monoclinic Cs2KRbAu2P2 in Pm was studied in RPA@r2SCAN, where its energy of mixing from CsRbAuP and CsKAuP in the P21/m structure equals -2.058 meV/atom.
Within PBEsol, cubic Cr3Rh in Pm-3m is found to have an energy of formation of 0.2 eV/atom.
monoclinic Rb2BaSn2Te4 in C2/m (cell parameters taken from Cs2BaSn2Te4) was studied in HSE06 (remark: without LO-TO splitting), where its top optical phonon equals 160 cm-1.
tetragonal LuGe2TaO8 in I-4 was studied in PBEsol (remark: doubtful), where its hole mass (harmonic mean over directions) equals 1.484 m_e.
tetragonal LuCoSi in P4/nmm was studied in r2SCAN, where its lattice constant a equals 3.846 Å, its lattice constant c equals 6.574 Å, its density equals 8.949 g/cm³, its mean distance to the nearest neighbour equals 2.492 Å and its mean distance from Lu to its 8 nearest neighbours equals 2.846 Å.
orthorhombic LiMgGaO3 in Imm2 (cell parameters taken from LiMgInO3) was studied in r2SCAN, where its computed band gap equals 3.1 eV.
Within r2SCAN, monoclinic HgTl2PbCl4 in C2/m is found to have a computed band gap of 2.2 eV.
tetragonal SrAu2Zn2 in I4/mmm was studied in MACE-MPA-0 (machine-learned potential), where its elastic constant C44 equals 20.72 GPa, its Poisson's ratio (Hill average) equals 0.380, its longitudinal speed of sound in a polycrystal equals 2.906 km/s, its transverse speed of sound in a polycrystal equals 1.278 km/s and its elastic Debye temperature equals 153.1 K.
orthorhombic BeCd4Se3Te2 in Imm2 was studied in r2SCAN+D4, where its hole mass (harmonic mean over directions) equals 0.265 m_e.
tetragonal InSn in P4/mmm was studied in HISS, where its volume equals 27 Å³/atom.
cubic CaZnGa4O8 in F-43m was studied in GFN1-xTB (tight binding), where its shear modulus (Hill average) equals 33.94 GPa, its Young's modulus (Hill average) equals 91.41 GPa, its highest zone-centre vibration of the computed cell equals 545.9 cm⁻¹, its Poisson's ratio (Hill average) equals 0.347, its longitudinal speed of sound in a polycrystal equals 5.226 km/s and its transverse speed of sound in a polycrystal equals 2.531 km/s.
Within r2SCAN, tetragonal Au2CdGeTe4 in I-42m is found to have a volume of 32 Å³/atom.
monoclinic LaSeO3F in P2_1/m was studied in HSE06, where its lowest optical phonon at the zone centre (negative if imaginary) equals 38.88 cm⁻¹.
monoclinic NbWO4 in P2/m was studied in r2SCAN+rVV10, where its density of states within about 0.2 eV of the Fermi level equals 0.426 states/eV per atom.
Al2Tl2SSe3 in P3m1 was studied in HISS, where its computed smallest direct gap equals 2.083 eV.
tetragonal Hf3TiTa4Ge4 in I4mm was studied in PET-OMAD-S (machine-learned potential), where its highest zone-centre vibration of the computed cell equals 245.7 cm⁻¹ and its energy of mixing from HfTaGe and TiTaGe in the P4/nmm structure equals 6.844 meV/atom.